Computed values

the study of adsorption in BEEF-vdW (on RPBE's structures) predicts that the (100) surface of LaMgNi4 in F-43m has a standard deviation of the nitrogen adsorption energy over the BEEF-vdW ensemble of 0.28 eV.